## tetragonal Au1 In3 Nd1 (space group I4mm), on the lattice of NdCuIn3
PBEsol+U results
theoretical band gap: 0.00 eV

## MoMn3Pd12 (space group P4/mmm)
SevenNet-0 (machine-learned potential) results
frequency of the lowest Γ-point optical mode (negative values denote imaginary frequencies): 44.39 cm-1

## rhombohedral As1 B1 P1 Sb1 (space group R3m)
BEEF-vdW results
cell volume per atom: 19.3 A^3/atom

## tetragonal Lu3 Pt1 Rh2 (space group P4/mmm)
DFT-PBEsol results
bulk modulus B: 137 GPa

## monoclinic Al1 Cs1 S2 (space group C2/c), -0.75% uniaxial strain along [010]
GLLB-SC results
orientationally averaged effective hole mass (harmonic average): 2.390 m₀

## tetragonal dinickel boride (space group I4/mcm), +1% uniaxial strain along [001], other dimensions held
hybrid DFT (HSE06) results
theoretical band gap: 0.00 eV
lab value: unstrained Ni2B (I4/mcm): band gap = 0 eV (metallic, no gap)

## tetragonal Ga1 Ti1 Zn1 Zr1 (space group I-4m2), -3.6% biaxial strain in the (001) plane, other dimensions held
DFT (r2SCAN) results
DOS within ~0.2 eV of EF: 0.690 states/eV per atom
⟨vF⟩: 3.662 10⁵ m/s
energy difference ΔE with respect to the unstrained lattice: 38.70 meV atom⁻¹
⟨σ∥⟩ (tension positive): -10.58 GPa

## tetragonal Nb1 Zn2 (space group I4/mmm)
PET-OMat-S (machine-learned potential) results
frequency of the lowest Γ-point optical mode (negative values denote imaginary frequencies): 141.5 cm-1

## monoclinic Bi2 Co2 In1 (space group P21/m)
DFT (r2SCAN) results
remark: doubtful
DOS within ~0.2 eV of EF: 0.752 states/eV per atom

## Bi3InSe6 (space group R-3m), R-3m order with 17% unlike pairs
HSE06+D3(BJ) results
remark: doubtful: it includes the strain energy of another functional's geometry
formation energy: -0.46 eV/atom

## C6H5FN2 (space group P-1), at 4.5 GPa
rVV10 results
cell volume per atom: 8.2 A^3/atom

## tetragonal Co1 Pt12 Re3 (space group P4/mmm)
DFT-PBEsol results
DOS within ~0.4 eV of EF: 1.275 states/eV per atom
degree of spin polarisation around EF: -13.84 %
max. atomic spin moment ms: 1.888 μ_B

## monoclinic S1 Sb4 Sc6 Se1 (space group C2)
DFT-PBEsol results
formation energy: -1.23 eV/atom

## tetragonal Ge1 Mn2 W1 (space group P4/mmm), +1.5% biaxial strain in the (001) plane
DFT (r2SCAN) results
DOS within ~0.2 eV of EF: 0.316 states/eV per atom
⟨vF⟩: 4.059 10⁵ m/s
energy difference ΔE with respect to the unstrained lattice: 8.171 meV atom⁻¹
⟨σ∥⟩ (tension positive): 6.994 GPa

## tetragonal Fe2 Mn1 Ni4 Pt1 (space group P4/mmm)
DFT (r2SCAN) results
DOS within ~0.2 eV of EF: 0.599 states/eV per atom
degree of spin polarisation around EF: -50.76 %
max. atomic spin moment ms: 3.612 μ_B
orbital contribution to the magnetic moment of the most magnetic element: 0.011 μ_B

## monoclinic S1 Se3 Si1 Sn2 (space group Cm), Cm order with 33% unlike pairs
DFT (r2SCAN) results
formation energy: -0.45 eV/atom

## orthorhombic Mg3 Ni6 Ta1 V2 (space group Cmmm)
PET-OMat-S (machine-learned potential) results
bulk modulus B: 121 GPa

## orthorhombic Co1 Fe1 Ni1 V1 (space group Pmmm)
PBEsol+DMFT results
max. long-lived d moment (PM state): 0.785 μ_B
max. d-shell μ_inst: 1.923 μ_B
quasiparticle mass renormalisation: 1.794

## cubic dimagnesium germanide, -1% uniaxial strain along [001]
DFT (LDA) results
median energy of optical excitations: 2.679 eV

## Zr2V2B3 (space group C2/m), +2% biaxial strain in the (010) plane, other dimensions held
DFT (r2SCAN) results
DOS within ~0.2 eV of EF: 0.617 states/eV per atom
energy difference ΔE with respect to the unstrained lattice: 10.67 meV atom⁻¹
⟨σ∥⟩ (tension positive): 6.025 GPa

## monoclinic O8 Pb2 Zr3 (space group C2/m)
DFT (r2SCAN) results
D_calc: 6.510 g/cm3
mean nearest-neighbor separation: 2.133 Å
lattice parameter along the a axis: 12.31 Å
cell parameter along the b axis: 6.492 Å
lattice constant c: 5.557 Å
angle β between the conventional lattice vectors a and c: 110.3 deg

## monoclinic Mo1 Se4 Te4 W3 (space group Pm), -1.5% biaxial strain in the (001) plane
rev-vdW-DF2 results
DOS within ~0.4 eV of EF: 0.299 states/eV per atom
energy difference ΔE with respect to the unstrained lattice: 6.479 meV atom⁻¹
⟨σ∥⟩ (tension positive): -2.813 GPa

## Hf2TeSe6 (space group P-31m)
HSE06+D3(BJ) results
remark: doubtful: it includes the strain energy of another functional's geometry
formation energy: -1.00 eV/atom

## orthorhombic Rb3 Se1 Ta1 Te3 (space group Cmc21), Cm order with 40% unlike pairs
DFT-PBEsol results
remark: doubtful: the cells may differ in a second way, such as a distortion that only some of them made, so their differences needn't come from the stated change
ΔE vs. R3m order: -1.861 meV atom⁻¹